Simulation summary

At the r2SCAN level, ordered Sr<sub>0.25</sub>Ca<sub>0.75</sub>Ag<sub>2</sub> in #5 shows an average distance from Ca to its 16 nearest neighbors of 3.475 Å and an average distance from Sr to its 16 nearest neighbors of 3.498 Å.